Within r2SCAN, tetragonal Mn₃VTa₂ (space group P4/mmm) is found to have a Re(ε) at 633 nm of 12 and an ε2 at 633 nm of 45. Within r2SCAN, monoclinic ScPdLaS₃ (space group P2₁/m) is found to have a Re(ε) at 633 nm of 11 and an ε2 at 633 nm of 4.2. Within r2SCAN, orthorhombic NiNb₃B₇ (space group Cmcm) is found to have a Re(ε) at 633 nm of -3.2 and an ε2 at 633 nm of 26. monoclinic Ni₂Hf₂P₃ (space group C2/m) was studied in r2SCAN, where its Re(ε) at 633 nm equals 2.6 and its ε2 at 633 nm equals 16. CaZn2Ge2 (space group I4/mmm) was studied in r2SCAN, where its Re(ε) at 633 nm equals 11 and its ε2 at 633 nm equals 27. Within r2SCAN+rVV10, TaNbSe4 (space group C2/m) is found to have a Re(ε) at 633 nm of -0.14 and an ε2 at 633 nm of 4.8. Within r2SCAN, monoclinic Ag₃TeS₃ (space group P2₁/m) is found to have a Re(ε) at 633 nm of 9.9 and an ε2 at 633 nm of 7.4. Within r2SCAN, Sc2ZrZn6 (space group P6/mmm) is found to have a Re(ε) at 633 nm of -4.4 and an ε2 at 633 nm of 13. orthorhombic Ir₄Nb₃Ta (space group Pmma) was studied in r2SCAN, where its Re(ε) at 633 nm equals 4.5 and its ε2 at 633 nm equals 23. Within r2SCAN, La2Au4Zn3Ga (space group P-4m2) is found to have a Re(ε) at 633 nm of -10 and an ε2 at 633 nm of 15. Within r2SCAN, orthorhombic Sc₃CS₂ (space group Immm) is found to have a Re(ε) at 633 nm of 8.4 and an ε2 at 633 nm of 3.7. rhombohedral Pt₂Pd₂Ru (space group R-3m) was studied in r2SCAN, where its Re(ε) at 633 nm equals -26 and its ε2 at 633 nm equals 24. orthorhombic SnZrHf₂N (space group Cmcm) was studied in r2SCAN, where its Re(ε) at 633 nm equals 0.50 and its ε2 at 633 nm equals 17. hexagonal AlRuLa₂ (space group P6₃cm) was studied in r2SCAN, where its Re(ε) at 633 nm equals 5.3 and its ε2 at 633 nm equals 22. Within r2SCAN, trigonal Ru₃Nb₃Ge₂Si (space group P31m) is found to have a Re(ε) at 633 nm of 13 and an ε2 at 633 nm of 30. tetragonal Pt₃Ni (space group I4/mmm) was studied in r2SCAN, where its Re(ε) at 633 nm equals -22 and its ε2 at 633 nm equals 26. Within r2SCAN, monoclinic Zr₆C₃O₂N (space group C2/m) is found to have a Re(ε) at 633 nm of -9.7 and an ε2 at 633 nm of 8.2. cubic AuSr₃Ba (space group Pm-3m) was studied in r2SCAN, where its Re(ε) at 633 nm equals -5.8 and its ε2 at 633 nm equals 8.9. AgNbS2 (space group P63/mmc) was studied in r2SCAN, where its Re(ε) at 633 nm equals 8.1 and its ε2 at 633 nm equals 14. Within r2SCAN, monoclinic PtLaGe₃ (space group P2/m) is found to have a Re(ε) at 633 nm of 4.5 and an ε2 at 633 nm of 18. Within r2SCAN, monoclinic ZnNi₂P₂ (space group C2/m) is found to have a Re(ε) at 633 nm of 5.6 and an ε2 at 633 nm of 20. Within r2SCAN, tetragonal PtPd₄MgSb (space group P4/mmm) is found to have a Re(ε) at 633 nm of -6.7 and an ε2 at 633 nm of 23. Within r2SCAN, TaRhPd2 (space group P4/mmm) is found to have a Re(ε) at 633 nm of 19 and an ε2 at 633 nm of 45. tetragonal Pd₂YLa₂ (space group P4/mbm) was studied in r2SCAN, where its Re(ε) at 633 nm equals -3.4 and its ε2 at 633 nm equals 16.